- orthorhombic Ho2 S3 (#62): HSE06 hybrid DFT (remark: 4f levels left out) calculated band gap 1.35 eV; vs expt.: Ho2 S3 (monoclinic, P21/m): band gap = 2.58 eV
- orthorhombic Ca4 F5 N1 (#71): HSE06 hybrid DFT calculated band gap 3.57 eV
- monoclinic C₃H₉Cl₂CuNO₂ (#14): HSE06 hybrid DFT calculated band gap 3.41 eV
- CaAgVO4 (Pnma): HSE06 hybrid DFT calculated band gap 3.74 eV